We ran r²SCAN shifted to the HSE06 gap on the lanthanum magnesium aluminum sulfide La3MgAlS7 (P6_3) and found that its direct absorption onset at α = 1 μm⁻¹ is 3.71 eV, its computed onset–gap separation (E_onset − E_gap) is 0.35 eV, its direct absorption onset at α = 10 μm⁻¹ is 4.07 eV, its 589 nm absorption coefficient due to k-conserving transitions is 0.00 per μm and its limiting efficiency of a 0.5-micrometre-thick solar cell based on the direct absorption spectrum is 0.4 %.
We ran DFT (r2SCAN) on the Ag-Au-In compound Ag5Au6In (Immm) and found that its volume-specific absorption cross-section σ_abs/V of a small sphere in H₂O (400–700 nm) is 31 μm²/μm³ and its volume-specific absorption cross-section σ_abs/V of a small sphere in H₂O (700–1350 nm) is 1.0 μm²/μm³.